Within r2SCAN+rVV10, a free-standing (100) slab of monoclinic (P21/c) ZrO2 with 12 cation layers (pristine surface) (remark: not checked against measurements) is found to have an effective coordination number in cation layer 1 from the surface, averaged over both faces of 5.2, an effective coordination number in cation layer 2 from the surface, averaged over both faces of 6.7, an effective coordination number in cation layer 3 from the surface, averaged over both faces of 6.7, an effective coordination number in cation layer 4 from the surface, averaged over both faces of 6.7, an effective coordination number in cation layer 5 from the surface, averaged over both faces of 6.7 and an effective coordination number in cation layer 6 from the surface, averaged over both faces of 6.7. a vacuum-separated HfO2 (112) slab containing 8 cation planes and constructed from the tetragonal structure (space group P42/nmc) (Miller indices referred to a 3.6 × 3.6 × 5.2 Å cell, under +1.5% biaxial strain, clean surfaces) was studied in r2SCAN+rVV10 (remark: not checked against measurements; it may have no barrier to the lower form; only metastable), where its effective CN in cation plane 1, counted from the surface of higher vacuum energy equals 4.7, its effective CN in cation plane 2, counted from the surface of higher vacuum energy equals 5.9, its effective CN in cation plane 3, counted from the surface of higher vacuum energy equals 7.1, its effective CN in cation plane 4, counted from the surface of higher vacuum energy equals 6.7, its effective CN in cation plane 5, counted from the surface of higher vacuum energy equals 5.9 and its effective CN in cation plane 6, counted from the surface of higher vacuum energy equals 6.5.